Calculated properties

Crystal, System, Theory, Net spin on the atom (in its Voronoi cell) [electrons]
Si-I, "substitutional iron (Fe_Si), charge 0, spin 2, about Cs symmetry, nucleus: Si with 4 Si at 2.35 to 2.36 Å, 5.94 Å from the atom with the most spin, mean of 2 alike", DD-PBE0 on HSE06 geometries, 0.020
4H-SiC, "vacancy-fluorine pair (V_C–F_C), 4H polytype, charge 0, spin 1/2, on the quasi-cubic site of C and the quasi-cubic site of C, about C1 symmetry, nucleus: Si with 4 C at 1.88 to 1.92 Å, 3.11 Å from the atom with the most spin", r2SCAN on HSE06 geometries, 0.014